Crystal & Space group & System & Method & Remark & Result \\
\hline
TaNbIn & I4mm & neutral In vacancy, 27-atom cell & PBEsol & - & density of states within about 0.4 eV of the Fermi level 0.830 states/eV per atom \\
SbVO$_{4}$ & I4$_{1}$/a & - & RS-DDH & - & computed band gap 2.25 eV \\
Pt$_{4}$PdMn & C2/m & - & PBEsol & not the ground state & energy of mixing from MnPt5 and MnPd5 in the C2/m structure -0.501 meV/atom; Poisson's ratio (Hill average) 0.355; longitudinal speed of sound in a polycrystal 4.379 km/s; transverse speed of sound in a polycrystal 2.078 km/s; elastic Debye temperature 284.5 K \\
Nb$_{3}$TiC$_{2}$P$_{2}$ & P3m1 & - & r2SCAN+SOC & - & density of states within about 0.2 eV of the Fermi level 0.269 states/eV per atom \\